Computed values

HSE06+D3(BJ) gives HfSn3S3Se5 (P3m1) a wavenumber of the lowest-lying optical phonon at the Brillouin zone centre (negative if imaginary) of 18.22 cm-1.
AM05 predicts that MgZn3Te4 (R3m) has an atomic volume of 31 Å3/atom.
LDA gives B2NP (Pmn21) a shear modulus (VRH average) of 212.7 GPa, a Young's modulus (Voigt–Reuss–Hill average) of 491.6 GPa, a Poisson's ratio (Hill) of 0.155, a theoretical Vickers hardness (Hv, empirical model) of 32.12 GPa and a polycrystalline P-wave velocity of 12.59 km/s.
r2SCAN+SOC predicts that BaY (P6_3/mmc) has an atomic volume of 43 Å3/atom.
HISS gives KIrTe2 (P-3m1) (remark: without LO-TO splitting) a highest optical phonon frequency at Γ of 196 cm-1.
r²SCAN gives TaRu5 (P-62m) a density of states within about 0.2 eV of the Fermi energy of 1.017 states/eV per atom, a Drude plasma energy ħω_p averaged over directions of 5.039 eV, an ab-plane unscreened plasma frequency of 4.880 eV, a Drude plasma energy ħω_p along the c axis of 5.342 eV, a directionally averaged resistivity–mean free path product of 7.609 10⁻¹⁶ Ω m² and a ρλ perpendicular to the c-axis of 8.012 10⁻¹⁶ Ω m².
r²SCAN gives Fe4HfSi3 (P4/mmm) an E_f of -0.3 eV atom⁻¹.
HSE06 gives Sn3ZnSe4 (Amm2) an E_f of -0.4 eV atom⁻¹.
PBEsol gives ScSb2O4Cl (P4/mmm) a wavenumber of the lowest-lying optical phonon at the Brillouin zone centre (negative if imaginary) of 71.56 cm-1, a mean clamped-ion dielectric constant of 6.669, an average lattice thermal conductivity at 300 K of 4.946 W/mK, a κL (⊥ c, 300 K) of 6.634 W/mK, a lattice contribution to the c-axis thermal conductivity at 300 K of 1.570 W/mK and an average κL at 300 K (isotopically pure) of 4.971 W/mK.
PBEsol+D3(BJ) predicts that wurtzite cadmium selenide (P6_3mc) (-1.5% biaxial strain in the (11-20) plane, other dimensions held) has an energy relative to the unstrained structure of 5.226 meV atom⁻¹ and a mean biaxial stress (tension positive) of -1.969 GPa.
PET-OMat-S (machine-learned potential) predicts that Sc2Ni2GeSi (P-6m2) has a shear modulus (VRH average) of 65.04 GPa, a Young's modulus (Voigt–Reuss–Hill average) of 164.9 GPa, a C11 of 251.9 GPa, a C12 of 100.5 GPa, a C13 of 74.66 GPa and a C33 of 130.7 GPa.
HSE06 gives AlBiSbInO6 (R3) (at 2 GPa) a calculated bandgap of 4.3 eV.
WC gives Au2AgAl (P4/mmm) (on the lattice of Au2AgZn) a calculated bandgap of 0.0 eV.
r²SCAN predicts that SnPb5S2Te4 (Cm) has a direction-averaged hole mass mh (harmonic mean) of 0.170 m0.
AM05 gives RbCsAg4P2 (I-4m2) an atomic volume of 32 Å3/atom.
PBEsol predicts that Sn6SiC (P3m1) (-0.75% biaxial strain in the (0001) plane) has a wavenumber of the lowest-lying optical phonon at the Brillouin zone centre (negative if imaginary) of 21.54 cm-1.
LDA predicts that ScCu4Al (F-43m) has an atomic volume of 13 Å3/atom.
PBEsol gives TaTiCN (Pmm2) (remark: doubtful) a λe-ph of 1.254 and an electron mean free path λ (300 K) of 1.340 nm.
SevenNet-l3i5 (machine-learned potential) predicts that ScTa3Zr2 (P-62m) has a shear modulus (VRH average) of 23.62 GPa, a Young's modulus (Voigt–Reuss–Hill average) of 67.00 GPa, a C11 of 163.8 GPa, a C12 of 119.3 GPa, a C13 of 124.0 GPa and a C33 of 170.9 GPa.
MN15 gives Ag2ZnGeS3Te (Cm) a calculated bandgap of 2.7 eV.
HSE06 gives Sr5Se4Te (I4/m) a calculated bandgap of 2.9 eV.
HSE06 predicts that Zr3C2 (C2/m) (on the lattice of Ti3C2) has a density of states within about 0.2 eV of the Fermi energy of 0.304 states/eV per atom.
PBEsol predicts that Fe2SnGe (Immm) has a density of states within about 0.4 eV of the Fermi energy of 0.791 states/eV per atom.
r²SCAN predicts that BaCaZnIn (F-43m) has an E_f of -0.3 eV atom⁻¹.
r²SCAN gives V3Pd6Zn2Cd (Cmmm) a density ρ of 9.925 g/cm3, an avg. NN distance rNN of 2.677 Å, a lattice constant a of 3.893 Å, a b-axis lattice constant of 11.77 Å, a c-axis length of 7.557 Å and a mean interatomic distance between zinc and its 12 nearest neighbouring atoms of 2.749 Å.
HSE06 predicts that MgLaCu2Ge2 (P-3m1) has a density of states within about 0.2 eV of the Fermi energy of 0.335 states/eV per atom.
vdW-DF predicts that La4RuIr (Cmmm) has an E_f of -0.5 eV atom⁻¹.
r²SCAN gives Li2PbSe3 (Imm2) an E_f of -0.8 eV atom⁻¹.
HSE06 gives Cd2SnSiSb4 (I-4) a calculated bandgap of 0.5 eV.
HISS predicts that Mg2Ge4S3Se3 (Cm) has an atomic volume of 21 Å3/atom.
HISS gives PdPtAu2Cu2In2 (C222) a density of states within about 0.4 eV of the Fermi energy of 0.265 states/eV per atom.
HSE06 predicts that ZrPd2P2 (P-3m1) (remark: doubtful: it includes the strain energy of another functional's geometry) has an E_f of -1.0 eV atom⁻¹.